First-principles data

compound & case & functional & remark & result \\
\hline
In0.5Ga0.5P/GaAs(001) interface & - & HSE06 & - & band offset VBM(In0.5Ga0.5P) − VBM(GaAs) -0.27 eV; band offset CBM(In0.5Ga0.5P) − CBM(GaAs) 0.16 eV \\
P63/mmc GaSe(0001) on I41/amd GdVO4(100) & - & r2SCAN+rVV10 with HSE06 band edges & 4f levels left out & band offset VBM(GaSe) − VBM(GdVO4) 3.02 eV; band offset CBM(GaSe) − CBM(GdVO4) 0.35 eV \\
a-Sm0.7Sr0.3O1.35/4H-SiC stack & - & dielectric-dependent PBE0 & a learned potential made the glass; 4f levels left out & computed dielectric film band gap (E_g) 4.988 eV \\
C substituting for As at the Pd(001)/GaAs(001) interface & 1.56 x 10^14 cm^-2 & HSE06 & the reference site may not be converged; an idealized interface; the same calculation in r2SCAN failed its lab check on Si and Ge & interface segregation energy with respect to a bulk-like site in GaAs -0.91 eV \\